ZrO2(100) (Pca2_1)/CaZnF4(001) (I4_1/a) stack | r2SCAN+rVV10 | work of separation: 2.09 J/m² | shortest distance across: 2.02 Å | interface dipole: -0.15 eV
Im-3m W(100) on Fm-3m PbS(100) | r2SCAN+rVV10 (remark: this method failed a lab check: work of separation) | work of separation: 2.86 J/m²
Ia-3 Lu2O3(100) on Pmc21 AlInN2(010) [wurtzite (10-10)] | r2SCAN+rVV10 | work of separation: 1.72 J/m² | shortest distance across: 2.07 Å | interface dipole: -1.34 eV
MnGa(001) (P4/mmm)/ThOS(001) (P4/nmm) stack | r2SCAN+rVV10 (remark: this method failed a lab check: work of separation) | work of separation: 1.74 J/m²
AlGaAs2(100) (P-4m2) [zincblende (110)]/LaVO4(010) (P2_1/c) stack | r2SCAN+rVV10 | work of separation: 0.69 J/m² | shortest distance across: 1.80 Å | interface dipole: 0.88 eV
interface between CuAu(101) and A-type sesquioxide-type La2O3(0001) | r2SCAN+rVV10 (remark: this method failed a lab check: a work of adhesion's change between two substrates) | work of separation: 0.94 J/m² | work of adhesion (at most twice the metal's surface energy): 0.94 J/m² | contact angle: 110 degrees
interface between Al3Sc(111) and rock salt-type LiF(001) | r2SCAN+rVV10 (remark: this method failed a lab check: a work of adhesion's change between two substrates) | work of separation: 0.34 J/m² | work of adhesion (at most twice the metal's surface energy): 0.34 J/m² | contact angle: 141 degrees
PbSe(100) (Fm-3m)/CuPN2(101) (I-42d) stack | r2SCAN+rVV10 | work of separation: 1.21 J/m² | shortest distance across: 2.25 Å | interface dipole: -0.21 eV
Fe3Al(100) (Fm-3m)/LaTe(100) (Fm-3m) stack | r2SCAN+rVV10 | work of separation: 1.86 J/m² | shortest distance across: 2.64 Å | contact potential: 1.21 eV
Pnma NaMgF3(001) on F-43m GaP(110) | r2SCAN+rVV10 | work of separation: 0.83 J/m² | shortest distance across: 2.01 Å | interface dipole: -1.64 eV
interface between Bi(0001) and wolframite-type ZnWO4(010) | r2SCAN+rVV10 (remark: this method failed a lab check: a work of adhesion's change between two substrates) | work of separation: 0.33 J/m² | work of adhesion (at most twice the metal's surface energy): 0.33 J/m² | contact angle: 87 degrees
Fe3Al2Si3(001) (P-1)/Ge4As2Te7(0001) (R-3m) stack | r2SCAN+rVV10 | work of separation: 1.18 J/m² | shortest distance across: 2.38 Å | interface dipole: 0.13 eV
Cmcm VB(001) on I-42d ZnCN2(110) | r2SCAN+rVV10 (remark: this method failed a lab check: work of separation) | work of separation: 1.33 J/m²
TaAs2(10-1) (C2/m)/Mo2B(101) (I4/mcm) stack | r2SCAN+rVV10 | work of separation: 2.94 J/m² | shortest distance across: 2.26 Å | contact potential: 1.01 eV
interface between Sb(0001) and β-NaFeO2-type MgSiN2(100) | r2SCAN+rVV10 (remark: this method failed its lab check) | work of separation: 0.71 J/m² | work of adhesion (at most twice the metal's surface energy): 0.60 J/m² | contact angle: 0 degrees
R-3c TeO3(01-12) on Cmc21 Si2N2O(110) | r2SCAN+rVV10 | work of separation: 2.77 J/m² | shortest distance across: 1.46 Å | interface dipole: 2.92 eV
interface between Ru(0001) and FeSi-type RhSi(110) | r2SCAN+rVV10 (remark: this method failed its lab check) | work of separation: 4.01 J/m² | work of adhesion (at most twice the metal's surface energy): 4.01 J/m² | contact angle: 76 degrees
Fm-3m GeTe(100) on P42/mnm MgSb2O6(100) | r2SCAN+rVV10 | work of separation: 0.95 J/m² | shortest distance across: 1.83 Å | interface dipole: -1.44 eV
YPt3(100) (Pm-3m)/Hf5Si3(10-10) (P6_3/mcm) stack | r2SCAN+rVV10 | work of separation: 5.45 J/m² | shortest distance across: 2.30 Å | contact potential: 1.53 eV
Sc(0001) on CaMoO4(001) (scheelite structure) | r2SCAN+rVV10 (remark: the interface didn't stay intact; this method failed its lab check) | work of separation: 3.43 J/m² | work of adhesion (at most twice the metal's surface energy): 3.00 J/m² | contact angle: 0 degrees
NdB6(111) (Pm-3m)/PaIr3(111) (Pm-3m) stack | r2SCAN+rVV10 | work of separation: 4.93 J/m² | shortest distance across: 2.24 Å | contact potential: -0.23 eV
Fm-3m Co2FeAl(100) on I-4 ZnAl2Se4(100) | r2SCAN+rVV10 (remark: this method failed a lab check: work of separation) | work of separation: 1.68 J/m²
YGe(001) (Cmcm)/Nb3Si(100) (P4_2/n) stack | r2SCAN+rVV10 | work of separation: 2.73 J/m² | shortest distance across: 2.54 Å | contact potential: -0.60 eV
CdTe(110) (F-43m)/HfSiO4(101) (I4_1/amd) stack | r2SCAN+rVV10 | work of separation: 0.46 J/m² | shortest distance across: 2.35 Å | interface dipole: 0.38 eV